Simulation summary

Q: What does MACE-MPA-0 (machine-learned potential) give for Al6Ba4O12Se (I-43m, cubic)?
A: The lowest q = 0 optical phonon frequency ν_opt (minus sign if imaginary) is 64.23 cm^-1.

Q: What does HSE06@PBE give for Ca2AsI (P3m1, trigonal) (sheared by +3.38% between the [0001] and [1-100] axes)?
A: The computed smallest direct gap is 2.789 eV.

Task: estimate the LDA result for C14H12F4At2N2 (P21/c).
Answer: volume per atom 11 Å³ per atom

Q: What does SOGGA give for HgInPSe (R3m)?
A: The incompressibility is 61 GPa.

Task: estimate the PBEsol result for Co2USi2 (Fmmm, orthorhombic) (+2% biaxial strain parallel to (001)).
Answer: volume per atom 14 Å³ per atom

Q: What does HSE06 give for 4H-silicon carbide (P63mc, hexagonal) (sheared by +2.4% between the [1-100] and [0001] axes)?
A: The computed smallest direct gap is 4.375 eV, the direction-averaged hole mass mh (harmonic mean) is 0.609 m_e, the strain-induced change in total energy is 3.177 meV per atom and the shear stress is 4.129 GPa.
Experimentally, unstrained SiC (3C, F-43m) has a smallest direct gap of 6.0 eV (298 K). Experimentally, unstrained SiC (4H, P63mc) has a hole mass of 1 m_e (300 K).

Q: What does MACE-MPA-0 (machine-learned potential) give for AgAlTiO4 (I-4)?
A: The VRH shear modulus G is 16.33 GPa, the E_Hill is 43.10 GPa, the elastic stiffness constant C11 is 67.72 GPa, the elastic stiffness constant C12 is 18.69 GPa, the elastic stiffness constant C13 is 31.51 GPa and the elastic stiffness constant C33 is 59.84 GPa.

Task: estimate the r2SCAN+rVV10 result for CrTe3Se8 (P-3m1, trigonal).
Answer: volume per atom 26 Å³ per atom

Q: What does rMS-RPBEl give for Ni7PdAl4 (Pm)?
A: The average DOS within approximately ±0.4 eV of the Fermi level is 0.589 states/eV per atom.

Task: estimate the SOGGA result for Mg2Pt3Fe (P4/mmm, tetragonal).
Answer: magnetization M 0.6 μB per atom

Q: What does HSE12s give for HgPd2Sc3 (P4/mmm, tetragonal) (lattice parameters set to Sc3Cu2Hg values)?
A: The computed band-gap energy is 0.0 eV.

Q: What does LDA give for Nb2PtTe6 (C2/m, monoclinic)?
A: The average DOS within approximately ±0.2 eV of the Fermi level is 0.542 states/eV per atom.

Q: What does PBEsol give for Mg8SSe7 (P3m1, trigonal) (-1.5% biaxial strain parallel to (0001))?
A: The direction-averaged hole mass mh (harmonic mean) is 0.728 m_e, the strain-induced change in total energy is 2.820 meV per atom and the mean in-plane stress σ∥ (positive = tensile) is -1.172 GPa.

Task: estimate the r2SCAN result for Sc3Pd2Cu (P-3m1) (on the lattice of Sc3Au2Cu).
Answer: elastic stiffness constant C33 131.4 GPa, elastic stiffness constant C44 31.84 GPa, Poisson's ratio from the Hill-averaged bulk and shear moduli 0.331, vL (polycrystal) 4.621 km/s, transverse elastic wave velocity in the polycrystal 2.323 km/s and Debye temperature (elastic) 292.4 K

Q: What does r2SCAN give for CSi4 (Imm2, orthorhombic) (+1.5% biaxial strain parallel to (001))?
A: The strain-induced change in total energy is 5.100 meV per atom and the mean in-plane stress σ∥ (positive = tensile) is 3.450 GPa.

Task: estimate the rVV10 result for AlGa3S4Br4 (Cm) (remark: doubtful).
Answer: direction-averaged hole mass mh (harmonic mean) 1.183 m_e

Task: estimate the MACE-MPA-0 (machine-learned potential) result for Nb5IrGa2 (I4/mmm).
Answer: formation energy per atom -0.3 eV per atom

Q: What does PBEsol give for La5SbBi4 (I4/m, tetragonal) (ε_[001] = +2%, uniaxial)?
A: The average DOS within approximately ±0.2 eV of the Fermi level is 0.146 states/eV per atom, the strain-induced change in total energy is 5.238 meV per atom and the uniaxial tensile stress (negative in compression) is 2.336 GPa.

Task: estimate the PET-OMAD-S+D3(BJ) (machine-learned potential) result for C6H16Al2Cl4N2 (P-1, triclinic) (at a pressure of 1.5 GPa).
Answer: lowest q = 0 optical phonon frequency ν_opt (minus sign if imaginary) 59.72 cm^-1

Q: What does HSE06 give for PtNb (Pm-3m, cubic)?
A: The average DOS within approximately ±0.2 eV of the Fermi level is 1.023 states/eV per atom and the average Fermi velocity is 5.780 10⁵ m/s.

Task: estimate the r2SCAN result for Ga2AuPt4La (R-3m, rhombohedral).
Answer: volume per atom 19 Å³ per atom

Task: estimate the MGGAC result for Bi2Pb2KRb (P3m1, trigonal).
Answer: computed smallest direct gap 0.548 eV

Task: estimate the PET-MAD-S 1.6+D3(BJ) (machine-learned potential) result for IAtCl2 (P-1) (at 1.5 GPa).
Answer: volume per atom 31 Å³ per atom

Task: estimate the SevenNet-l3i5 (machine-learned potential) result for BaLi4As2 (R-3m, rhombohedral).
Answer: volume per atom 21 Å³ per atom